At the PBEsol level, GdSn3 (space group P4/mmm, tetragonal) (-1% uniaxial strain along [110]) shows an average DOS within approximately ±0.4 eV of the Fermi level of 0.858 states/eV per atom, a largest single-site spin moment (m_max) of 6.952 μ_B, an energy difference ΔE with respect to the unstrained lattice of 0.476 meV/atom and a uniaxial tensile stress (negative in compression) of -0.683 GPa.
At the r2SCAN level, Y6AsP4Bi (space group C2/m) (+0.8% uniaxial strain along [001]) shows an average DOS within approximately ±0.4 eV of the Fermi level of 0.106 states/eV per atom, an energy difference ΔE with respect to the unstrained lattice of 0.590 meV/atom and a uniaxial tensile stress (negative in compression) of 0.991 GPa.
At the PBEsol level, TaSi6C3Ge4 (space group R3m) shows an average DOS within approximately ±0.4 eV of the Fermi level of 0.259 states/eV per atom.
At the PBEsol level, MoCu3S4 (space group Imm2, orthorhombic) shows an average DOS within approximately ±0.4 eV of the Fermi level of 0.435 states/eV per atom, a spin polarization P close to the Fermi level of 4.42 %, a largest single-site spin moment (m_max) of 0.289 μ_B and a total-energy difference E − E(ordered P-43m) of 54.20 meV/atom.
According to r2SCAN, Zr4RuGa (space group P4/mcc, tetragonal) has an average DOS within approximately ±0.4 eV of the Fermi level of 1.105 states/eV per atom.
At the PBEsol+SOC level, Ba2MnZn2As2O2 (space group I4/mmm, tetragonal) (spins alternating (001) planes) shows an average DOS within approximately ±0.4 eV of the Fermi level of 0.293 states/eV per atom, a largest single-site spin moment (m_max) of 4.100 μ_B, a largest orbital moment magnitude on any atom of 0.004 μ_B and an energy referenced to the solution from a ferromagnetic initial guess of -6.53 meV per Mn atom.
According to r2SCAN, Ni3Pd3AgBi (space group Amm2) (spins ferromagnetic) has an average DOS within approximately ±0.4 eV of the Fermi level of 0.827 states/eV per atom, a spin polarization P close to the Fermi level of -50.76 % and a largest single-site spin moment (m_max) of 0.515 μ_B.
According to PBEsol, ordered Mg0.5Cd0.5B2 (space group Cm, monoclinic) has an average DOS within approximately ±0.4 eV of the Fermi level of 0.215 states/eV per atom and a total-energy difference E − E(ordered Pmmm) of -0.069 meV/atom.
At the WC level, Hf5ZrSe8 (space group P1) (+1% uniaxial strain along [001]) shows an average DOS within approximately ±0.4 eV of the Fermi level of 0.515 states/eV per atom.
At the PBEsol level, HfSnS2Te2 (space group Imma) (-1.2% biaxial strain in the (001) plane) shows an average DOS within approximately ±0.4 eV of the Fermi level of 0.325 states/eV per atom, an energy difference ΔE with respect to the unstrained lattice of 1.463 meV/atom and an avg. in-plane stress (+ = tension) of -0.744 GPa.
At the PBEsol level, Au12Zn3Cu (space group Im-3m, cubic) (+1.2% biaxial strain in the (001) plane) (remark: doubtful: the k-mesh, or the interpolation on it, may be too coarse) shows an average DOS within approximately ±0.4 eV of the Fermi level of 0.326 states/eV per atom.
According to r2SCAN, Sn3PtNi12 (space group P4/mmm, tetragonal) has an average DOS within approximately ±0.4 eV of the Fermi level of 0.884 states/eV per atom, a spin polarization P close to the Fermi level of -39.27 % and a largest single-site spin moment (m_max) of 0.729 μ_B.
According to OFR2, Cr3Pd7 (space group C2/m, monoclinic) (no spin) has an average DOS within approximately ±0.4 eV of the Fermi level of 1.353 states/eV per atom.
At the LDA level, Fe6CoNi5 (space group P2/m, monoclinic) (at 9 GPa) shows an average DOS within approximately ±0.4 eV of the Fermi level of 1.097 states/eV per atom, a spin polarization P close to the Fermi level of 0.96 % and a largest single-site spin moment (m_max) of 2.365 μ_B.
According to r2SCAN+rVV10, YNi7Al4 (space group Pm, monoclinic) has an average DOS within approximately ±0.4 eV of the Fermi level of 0.460 states/eV per atom.
At the r2SCAN level, TaNb2Ru8Co (space group Cm, monoclinic) (-1.5% biaxial strain in the (001) plane, other dimensions held) shows an average DOS within approximately ±0.4 eV of the Fermi level of 1.042 states/eV per atom, an energy difference ΔE with respect to the unstrained lattice of 15.02 meV/atom and an avg. in-plane stress (+ = tension) of -11.35 GPa.
According to r2SCAN+SOC, Rh4Ni3PtGe4 (space group P-43m, cubic) (at 12 GPa) has an average DOS within approximately ±0.4 eV of the Fermi level of 0.406 states/eV per atom.
According to AM05, Ru2Co3Si10 (space group R-3m, rhombohedral) (at 2.5 GPa) has an average DOS within approximately ±0.4 eV of the Fermi level of 0.352 states/eV per atom.
According to LDA, Sc2Ni9Ga (space group P4/mmm, tetragonal) (-1.2% biaxial strain in the (001) plane) has an average DOS within approximately ±0.4 eV of the Fermi level of 0.992 states/eV per atom, a spin polarization P close to the Fermi level of -8.42 % and a largest single-site spin moment (m_max) of 0.152 μ_B.
At the LAK level, Sn2W2S3Se5 (space group P3m1) shows an average DOS within approximately ±0.4 eV of the Fermi level of 0.251 states/eV per atom.
At the v2-sregTM level, Fe2Ru9Cu (space group P4/mmm, tetragonal) (-0.75% biaxial strain in the (001) plane) shows an average DOS within approximately ±0.4 eV of the Fermi level of 1.086 states/eV per atom, a spin polarization P close to the Fermi level of -3.46 % and a largest single-site spin moment (m_max) of 1.665 μ_B.
At the SG4 level, MoMnAs (space group P-43m) (+1.5% uniaxial strain along [110], other dimensions held) shows an average DOS within approximately ±0.4 eV of the Fermi level of 0.480 states/eV per atom, an energy difference ΔE with respect to the unstrained lattice of 2.985 meV/atom and a uniaxial tensile stress (negative in compression) of 4.295 GPa.
At the r2SCAN level, Ba4Mo2SO7 (space group C2/m, monoclinic) shows an average DOS within approximately ±0.4 eV of the Fermi level of 0.390 states/eV per atom.
At the r2SCAN-L level, Ge3Si2C (space group P3m1) (+3% uniaxial strain along [0001], other dimensions held) shows an average DOS within approximately ±0.4 eV of the Fermi level of 0.134 states/eV per atom.
At the PBEsol level, Ti8CoPd3 (space group P4/mmm, tetragonal) shows an average DOS within approximately ±0.4 eV of the Fermi level of 0.815 states/eV per atom, a spin polarization P close to the Fermi level of -0.60 % and a largest single-site spin moment (m_max) of 0.487 μ_B.
At the PBEsol level, SrCoAl2 (space group P21/m, monoclinic) shows an average DOS within approximately ±0.4 eV of the Fermi level of 0.730 states/eV per atom, a G_H of 39.83 GPa, a polycrystalline Young's modulus (Hill) of 97.23 GPa, a Poisson's ratio (Voigt–Reuss–Hill average) of 0.220, an aggregate compressional wave velocity V_P of 5.183 km s⁻¹ and a transverse acoustic velocity v_T in polycrystalline form of 3.104 km s⁻¹.
According to PBEsol, CuNiO2 (space group C2/m, monoclinic) (spins 120° spiral) has an average DOS within approximately ±0.4 eV of the Fermi level of 0.527 states/eV per atom, a largest single-site spin moment (m_max) of 1.034 μ_B and a ΔE with respect to the FM-start solution of 44.28 meV per Ni atom.
At the PBEsol level, CsUCuSe3 (space group Cmcm, orthorhombic) (+1.5% biaxial strain in the (100) plane, other dimensions held) shows an average DOS within approximately ±0.4 eV of the Fermi level of 1.009 states/eV per atom, a spin polarization P close to the Fermi level of 98.60 %, a largest single-site spin moment (m_max) of 1.904 μ_B, an energy difference ΔE with respect to the unstrained lattice of 3.069 meV/atom and an avg. in-plane stress (+ = tension) of 1.151 GPa.
At the r2SCAN level, Ta15Ru (space group Pm-3m, cubic) (at 10 GPa) shows an average DOS within approximately ±0.4 eV of the Fermi level of 1.072 states/eV per atom.
At the PBEsol level, Co4NiVS8 (space group R3m, rhombohedral) (+2% biaxial strain in the (0001) plane) shows an average DOS within approximately ±0.4 eV of the Fermi level of 0.516 states/eV per atom, a spin polarization P close to the Fermi level of -9.28 %, a largest single-site spin moment (m_max) of 0.740 μ_B, an energy difference ΔE with respect to the unstrained lattice of 7.965 meV/atom and an avg. in-plane stress (+ = tension) of 4.455 GPa.
At the PBEsol level, Ta5TiSi8 (space group Amm2, orthorhombic) shows an average DOS within approximately ±0.4 eV of the Fermi level of 0.429 states/eV per atom.
According to r2SCAN-L, Ag3AlS4 (space group Pmm2) has an average DOS within approximately ±0.4 eV of the Fermi level of 0.668 states/eV per atom.